Calculated properties

Task: estimate the r2SCAN-D4/SMD//B3LYP-D4 result for the cleavage of the Si–N bond in the silicon nitride model cluster Si(NH2)2(OH)-N(SiH3)2 by aqueous HF2⁻ in the presence of NH4⁺ (3 further explicit waters, etchant at 1 mol/L, its parts already together, associative path) (remark: this method missed its lab check; probably overstates the barrier, as another protonated group would leave first; another path, with a much lower barrier, may be taken instead; ωB97M-V's Si-N barriers are far below those from measured etch rates).
Answer: ΔG‡ at 25 °C (maximum rise in G from the reactants or any prior minimum) 71.9 kJ/mol and decadic logarithm of the Eyring–Polanyi rate per bond in s⁻¹ at 25 °C with the pre-formed etchant complex at 1 mol dm⁻³ 0.2

Q: What does ωB97M-V/SMD//B3LYP-D4 give for HF attack on Si(OH)3-CH2SiH3 (a cluster representing SiC or SiCO) in water leading to Si–C cleavage (6 further explicit waters, etchant at 1 mol/L, dissociative path) (remark: this method missed its lab check)?
A: The ΔG‡ at 25 °C (maximum rise in G from the reactants or any prior minimum) is 159.6 kJ/mol, the log10 of the pseudo-first-order Eyring rate constant per bond in s⁻¹ at 25 °C and 1 mol/L etchant is -15.2 and the log10 of the dilute-limit bimolecular TST rate constant per bond in M⁻¹ s⁻¹ at 25 °C is -15.2.

Task: estimate the ωB97M-V/SMD//B3LYP-D4 result for Ta–N bond scission by HF(aq) in the TaO(OH)2-NHTaO(OH)2 cluster model of an oxidized Ta nitride surface (3 further explicit waters, etchant at 1 mol/L, a path on which the metal first binds the new group) (remark: this method missed its lab check; the metal has fewer neighbors than in many solids, so may react far more easily than its film; the metal may hold too few waters; ωB97M-V's barriers on metals are below measured ones; forms with a further bridge, which can be much lower, were left out).
Answer: ΔG‡ at 25 °C (maximum rise in G from the reactants or any prior minimum) 51.6 kJ/mol and log10 of the pseudo-first-order Eyring rate constant per bond in s⁻¹ at 25 °C and 1 mol/L etchant 3.7

Task: estimate the r2SCAN-D4/SMD//B3LYP-D4 result for Si–Si bond cleavage in the silicon cluster model SiHF2-SiH3 by HF2⁻ in the presence of NH4⁺ in aqueous solution (3 further explicit waters, etchant at 1 mol/L, its parts already together, associative path) (remark: this method missed its lab check).
Answer: ΔG‡ at 25 °C (maximum rise in G from the reactants or any prior minimum) 61.9 kJ/mol and decadic logarithm of the Eyring–Polanyi rate per bond in s⁻¹ at 25 °C with the pre-formed etchant complex at 1 mol dm⁻³ 2.0

Q: What does ωB97M-V/C-PCM//B3LYP-D4 give for aqueous Si-N bond scission in Si(NHSiH3)2(NH2)-NHSiH3 (a cluster representing silicon nitride) by H3PO4 in the presence of H3O⁺ (3 further explicit waters, etchant at 1 mol/L, its parts already together, an alternative to the lowest path found, associative path) (remark: this method missed its lab check; rough, as a constrained structure stands in for a saddle; ωB97M-V's Si-N barriers are far below those from measured etch rates)?
A: The ΔG‡ at 25 °C (maximum rise in G from the reactants or any prior minimum) is 47.9 kJ/mol.

Q: What does PBE0-D3(BJ)/SMD//B3LYP-D4 give for Ge–Ge bond breaking in Ge(OH)3–GeH3 by F⁻ accompanied by NH4⁺ in aqueous medium, a molecular model of germanium (3 further explicit waters, etchant at 1 mol/L, its parts already together, associative path) (remark: this method missed its lab check; ωB97M-V's barriers for Ge and SiGe are far above those from measured etch rates)?
A: The ΔG‡ at 25 °C (maximum rise in G from the reactants or any prior minimum) is 127.4 kJ/mol and the decadic logarithm of the Eyring–Polanyi rate per bond in s⁻¹ at 25 °C with the pre-formed etchant complex at 1 mol dm⁻³ is -9.5.

Task: estimate the r2SCAN-D4/SMD//B3LYP-D4 result for the aqueous cleavage of the Si-O bond of Si(OH)3-OGe(OH)3 (a cluster model of SiGe's oxide) by OH⁻ with N(CH3)4⁺ (3 further explicit waters, etchant at 1 mol/L, its parts already together, associative path) (remark: this method missed its lab check).
Answer: ΔG‡ at 25 °C (maximum rise in G from the reactants or any prior minimum) 45.4 kJ/mol and decadic logarithm of the Eyring–Polanyi rate per bond in s⁻¹ at 25 °C with the pre-formed etchant complex at 1 mol dm⁻³ 4.8

Q: What does DLPNO-CCSD(T)/CBS//B3LYP-D4 plus ωB97M-V/SMD solvation give for Si-C scission of Si(OH)3-CH2F by HF2⁻ in water, modelling a low-k film before or after plasma exposure (3 further explicit waters, etchant at 1 mol/L, associative path) (remark: this method missed its lab check; B3LYP-D4 and ωB97M-V disagree, so the saddle may be misplaced)?
A: The ΔG‡ at 25 °C (maximum rise in G from the reactants or any prior minimum) is 135.0 kJ/mol and the log10 of the pseudo-first-order Eyring rate constant per bond in s⁻¹ at 25 °C and 1 mol/L etchant is -10.9.

Q: What does ωB97M-V/C-PCM//B3LYP-D4 give for the aqueous-phase F⁻ attack that cleaves the Si–N bond of the SiN_x model cluster Si(NH2)2(OH)-NHSiH3 (1 further explicit water, etchant at 1 mol/L, associative path) (remark: this method missed its lab check; with so few waters the barrier may be far off; ωB97M-V's Si-N barriers are far below those from measured etch rates)?
A: The ΔG‡ at 25 °C (maximum rise in G from the reactants or any prior minimum) is 57.2 kJ/mol and the log10 of the pseudo-first-order Eyring rate constant per bond in s⁻¹ at 25 °C and 1 mol/L etchant is 2.8.

Q: What does PBE0-D3(BJ)/SMD//B3LYP-D4 give for H3PO4-promoted Si–O bond cleavage by water in the hafnium silicate cluster Si(OH)3-OHf(OH)3 in aqueous solution (3 further explicit waters, etchant at 1 mol/L, an alternative to the lowest path found, associative path) (remark: this method missed its lab check; the metal has fewer neighbors than in many solids, so may react far more easily than its film; the metal may hold too few waters; forms with a further bridge, which can be much lower, were left out)?
A: The ΔG‡ at 25 °C (maximum rise in G from the reactants or any prior minimum) is 86.2 kJ/mol.

Q: What does ωB97M-V/SMD//B3LYP-D4 give for the aqueous cleavage of the Si-O bond of Si-OH at a corner of the cube Si8O12, whose other corners bear H (a cluster model of SiO2) by HF2⁻ (3 further explicit waters, etchant at 1 mol/L, associative path) (remark: this method missed its lab check)?
A: The ΔG‡ at 25 °C (maximum rise in G from the reactants or any prior minimum) is 57.6 kJ/mol, the log10 of the pseudo-first-order Eyring rate constant per bond in s⁻¹ at 25 °C and 1 mol/L etchant is 2.7 and the log10 of the dilute-limit bimolecular TST rate constant per bond in M⁻¹ s⁻¹ at 25 °C is 2.7.

Task: estimate the r2SCAN-D4/SMD//B3LYP-D4 result for the aqueous cleavage of the Si-O bond of Si(OH)3-OSi(NH2)3 (a cluster model of silicon oxynitride) by HF (3 further explicit waters, etchant at 1 mol/L, associative path) (remark: this method missed its lab check).
Answer: ΔG‡ at 25 °C (maximum rise in G from the reactants or any prior minimum) 44.5 kJ/mol and log10 of the pseudo-first-order Eyring rate constant per bond in s⁻¹ at 25 °C and 1 mol/L etchant 5.0

Task: estimate the LC-ωPBE-D3(BJ)/SMD//B3LYP-D4 result for HF2⁻-induced rupture of the Ge–Ge bond in the model germanium cluster Ge(OH)3-GeH3 in water with NH4⁺ present (3 further explicit waters, etchant at 1 mol/L, its parts already together, an alternative to the lowest path found, direct path with no adduct) (remark: this method missed its lab check; ωB97M-V's barriers for Ge and SiGe are far above those from measured etch rates).
Answer: ΔG‡ at 25 °C (maximum rise in G from the reactants or any prior minimum) 166.2 kJ/mol

Q: What does ωB97M-V/C-PCM//B3LYP-D4 give for In(OH)2(H2O)–PH2 + H2O (aqueous In–P cleavage, InP cluster model) (no further explicit waters, etchant at 1 mol/L, hydrolysis) (remark: this method missed its lab check; the metal has fewer neighbors than in many solids, so may react far more easily than its film; the metal may hold too few waters; ωB97M-V's barriers on metals are below measured ones)?
A: The ΔG‡ at 25 °C (maximum rise in G from the reactants or any prior minimum) is 106.4 kJ/mol and the log10 k (Eyring, per bond, k in s⁻¹, 25 °C, pure water) is -5.8.

Task: estimate the PBE0-D3(BJ)/SMD//B3LYP-D4 result for the aqueous cleavage of the Si-O bond of SiH(SiH3)2-OH (a cluster model of silicon) by OH⁻ (3 further explicit waters, etchant at 1 mol/L, associative path) (remark: this method missed its lab check).
Answer: ΔG‡ at 25 °C (maximum rise in G from the reactants or any prior minimum) 55.7 kJ/mol and log10 of the pseudo-first-order Eyring rate constant per bond in s⁻¹ at 25 °C and 1 mol/L etchant 3.0

Q: What does r2SCAN-D4/SMD//B3LYP-D4 give for the aqueous cleavage of the Ge-Si bond of GeH2(SiH3)-SiH3 (a cluster model of SiGe) by water (2 further explicit waters, in pure water, direct path with no adduct) (remark: this method missed its lab check; ωB97M-V's barriers for Ge and SiGe are far above those from measured etch rates)?
A: The ΔG‡ at 25 °C (maximum rise in G from the reactants or any prior minimum) is 201.7 kJ/mol and the log10 k (Eyring, per bond, k in s⁻¹, 25 °C, pure water) is -22.5.

Task: estimate the PBE0-D3(BJ)/SMD//B3LYP-D4 result for Si-Si scission by HF2⁻(aq) (Si model cluster: Si(OH)3-Si(SiH3)3) (3 further explicit waters, etchant at 1 mol/L, associative path) (remark: this method missed its lab check).
Answer: ΔG‡ at 25 °C (maximum rise in G from the reactants or any prior minimum) 50.6 kJ/mol and log10 of the pseudo-first-order Eyring rate constant per bond in s⁻¹ at 25 °C and 1 mol/L etchant 3.9

Q: What does ωB97M-V/SMD//B3LYP-D4 give for the aqueous cleavage of the Ge-Ge bond of GeH(GeH3)(OH)-GeH3 (a cluster model of germanium) by water (helped by H3PO4) (3 further explicit waters, etchant at 1 mol/L, an alternative to the lowest path found, direct path with no adduct) (remark: this method missed its lab check; the vibrations don't confirm a saddle; ωB97M-V's barriers for Ge and SiGe are far above those from measured etch rates)?
A: The ΔG‡ at 25 °C (maximum rise in G from the reactants or any prior minimum) is 153.2 kJ/mol.

Task: estimate the ωB97M-V/C-PCM//B3LYP-D4 result for the aqueous cleavage of the Si-Ge bond of Si(OH)-Ge at a corner of a ten-atom cage cut from silicon and capped with H, as on a (111) face, with Si elsewhere (a cluster model of SiGe) by water (3 further explicit waters, in pure water, direct path with no adduct) (remark: this method missed its lab check; ωB97M-V's barriers for Ge and SiGe are far above those from measured etch rates).
Answer: ΔG‡ at 25 °C (maximum rise in G from the reactants or any prior minimum) 82.6 kJ/mol and log10 k (Eyring, per bond, k in s⁻¹, 25 °C, pure water) -1.7

Task: estimate the ωB97M-V/SMD//B3LYP-D4 result for the aqueous cleavage of the Cd-S bond of Cd(OH)(H2O)2-SH (a cluster model of CdS) by H3PO4 (3 further explicit waters, etchant at 1 mol/L, an alternative to the lowest path found, a path on which the metal first binds the new group) (remark: this method missed its lab check; the metal has fewer neighbors than in many solids, so may react far more easily than its film; the metal may hold too few waters; ωB97M-V's barriers on metals are below measured ones).
Answer: ΔG‡ at 25 °C (maximum rise in G from the reactants or any prior minimum) 56.8 kJ/mol

Q: What does DLPNO-CCSD(T)/CBS//B3LYP-D4 plus ωB97M-V/SMD solvation give for the aqueous reaction of HF with the Si model cluster SiH3-SiH3 that cleaves its Si–Si bond (1 further explicit water, etchant at 1 mol/L, direct path with no adduct) (remark: this method missed its lab check; a structure keeps a stray imaginary mode)?
A: The ΔG‡ at 25 °C (maximum rise in G from the reactants or any prior minimum) is 160.4 kJ/mol and the log10 of the pseudo-first-order Eyring rate constant per bond in s⁻¹ at 25 °C and 1 mol/L etchant is -15.3.

Q: What does LC-ωPBE-D3(BJ)/SMD//B3LYP-D4 give for ZrF3–OZr(OH)3 + H2O (aqueous Zr–O cleavage, ZrO2 cluster model) (3 further explicit waters, in pure water, hydrolysis) (remark: this method missed its lab check; the metal has fewer neighbors than in many solids, so may react far more easily than its film; the metal may hold too few waters; ωB97M-V's barriers on metals are below measured ones; forms with a further bridge, which can be much lower, were left out)?
A: The ΔG‡ at 25 °C (maximum rise in G from the reactants or any prior minimum) is 51.8 kJ/mol and the log10 k (Eyring, per bond, k in s⁻¹, 25 °C, pure water) is 3.7.

Q: What does ωB97M-V/SMD//B3LYP-D4 give for HF attack on a Sn(OH)3-OSn(OH)3 cluster representing SnO2 with Sn–O bond rupture in aqueous medium (1 further explicit water, etchant at 1 mol/L, an alternative to the lowest path found, a path on which the metal first binds the new group) (remark: this method missed its lab check; the metal has fewer neighbors than in many solids, so may react far more easily than its film; the metal may hold too few waters; ωB97M-V's barriers on metals are below measured ones; forms with a further bridge, which can be much lower, were left out)?
A: The ΔG‡ at 25 °C (maximum rise in G from the reactants or any prior minimum) is 54.2 kJ/mol.

Task: estimate the ωB97M-V/C-PCM//B3LYP-D4 result for Ge–Ge oxidation by H2SO5(aq) in the Ge(GeH3)(OH)2-GeH3 cluster model of Ge (3 further explicit waters, etchant at 1 mol/L, its parts already together, multistep oxidation) (remark: this method missed its lab check; probably too high, as this functional overestimates saddles with a long O-O bond; ωB97M-V's barriers for Ge and SiGe are far above those from measured etch rates).
Answer: ΔG‡ at 25 °C (maximum rise in G from the reactants or any prior minimum) 108.2 kJ/mol and decadic logarithm of the Eyring–Polanyi rate per bond in s⁻¹ at 25 °C with the pre-formed etchant complex at 1 mol dm⁻³ -6.2

Task: estimate the PBE0-D3(BJ)/SMD//B3LYP-D4 result for the aqueous cleavage of the Hf-O bond of Hf(OSiH3)2(OH)-OSiH3 (a cluster model of a silicate of Hf) by H2O2 (keeping its O-O bond) (3 further explicit waters, etchant at 1 mol/L, a path on which the metal first binds the new group) (remark: this method missed its lab check; the metal has fewer neighbors than in many solids, so may react far more easily than its film; the metal may hold too few waters; ωB97M-V's barriers on metals are below measured ones; forms with a further bridge, which can be much lower, were left out).
Answer: ΔG‡ at 25 °C (maximum rise in G from the reactants or any prior minimum) 51.1 kJ/mol and log10 of the pseudo-first-order Eyring rate constant per bond in s⁻¹ at 25 °C and 1 mol/L etchant 3.8

Task: estimate the r2SCAN-D4/SMD//B3LYP-D4 result for the aqueous cleavage of the Si-Si bond of SiH(OSiH3)(SiH3)-SiH3 (a cluster model of silicon's native oxide) by HF2⁻ with NH4⁺ (3 further explicit waters, etchant at 1 mol/L, its parts already together, associative path) (remark: this method missed its lab check; B3LYP-D4 and ωB97M-V disagree, so the saddle may be misplaced).
Answer: ΔG‡ at 25 °C (maximum rise in G from the reactants or any prior minimum) 82.9 kJ/mol and decadic logarithm of the Eyring–Polanyi rate per bond in s⁻¹ at 25 °C with the pre-formed etchant complex at 1 mol dm⁻³ -1.7

Task: estimate the DLPNO-CCSD(T)/CBS//B3LYP-D4 plus ωB97M-V/SMD solvation result for Si-H bond oxidation by H2O2 together with F⁻ in water, with the Si(SiH3)F2-H cluster representing silicon (3 further explicit waters, etchant at 1 mol/L, its parts already together, multistep oxidation) (remark: this method missed its lab check).
Answer: activation free energy at 25 °C (largest rise from the reactants or any earlier minimum, on or off the pathway) 70.8 kJ/mol and decadic logarithm of the Eyring–Polanyi rate per bond in s⁻¹ at 25 °C with the pre-formed etchant complex at 1 mol dm⁻³ 0.4

Q: What does r2SCAN-D4/SMD//B3LYP-D4 give for Mo–O scission in MoO3 by NH2OH(aq) (attacking atom: O, cluster model: MoO2(OH)-OMoO2OH) (3 further explicit waters, etchant at 1 mol/L, an alternative to the lowest path found, a path on which the metal first binds the new group) (remark: this method missed its lab check; the metal has fewer neighbors than in many solids, so may react far more easily than its film; the metal may hold too few waters; ωB97M-V's barriers on metals are below measured ones; forms with a further bridge, which can be much lower, were left out)?
A: The ΔG‡ at 25 °C (maximum rise in G from the reactants or any prior minimum) is 38.4 kJ/mol.

Q: What does r2SCAN-D4/SMD//B3LYP-D4 give for SiF3–NHSi(CH3)3 + H2O (aqueous Si–N cleavage, SiCN cluster model) (3 further explicit waters, in pure water, associative path) (remark: this method missed its lab check; rough, as its top isn't a saddle; ωB97M-V's Si-N barriers are far below those from measured etch rates)?
A: The ΔG‡ at 25 °C (maximum rise in G from the reactants or any prior minimum) is 25.2 kJ/mol and the log10 k (Eyring, per bond, k in s⁻¹, 25 °C, pure water) is 8.4.

Task: estimate the LC-ωPBE-D3(BJ)/SMD//B3LYP-D4 result for the Si-Br cleavage reaction between the OH⁻ anion and halogen-etched silicon in aqueous media (cluster model: Si(SiH3)3-Br) (6 further explicit waters, etchant at 1 mol/L, an alternative to the lowest path found, associative path) (remark: this method missed its lab check; rough, as a constrained structure stands in for a saddle).
Answer: ΔG‡ at 25 °C (maximum rise in G from the reactants or any prior minimum) 35.8 kJ/mol

Task: estimate the PBE0-D3(BJ)/SMD//B3LYP-D4 result for the wet-etch step in which OH⁻(aq) cleaves the Si-Si bond of SiH3-SiH3 (cluster model of Si) (4 further explicit waters, etchant at 1 mol/L, associative path) (remark: this method missed its lab check).
Answer: ΔG‡ at 25 °C (maximum rise in G from the reactants or any prior minimum) 49.5 kJ/mol and log10 of the pseudo-first-order Eyring rate constant per bond in s⁻¹ at 25 °C and 1 mol/L etchant 4.1

Task: estimate the r2SCAN-D4/SMD//B3LYP-D4 result for cleavage of Si-O in Si(CH2CH2CF3)(OH)2-OSiH3 by the HF/H3O⁺ pair in water, Si(CH2CH2CF3)(OH)2-OSiH3 being a cluster model of either a low-k film or a silane monolayer (3 further explicit waters, etchant at 1 mol/L, its parts already together, an alternative to the lowest path found, associative path) (remark: this method missed its lab check).
Answer: ΔG‡ at 25 °C (maximum rise in G from the reactants or any prior minimum) 66.7 kJ/mol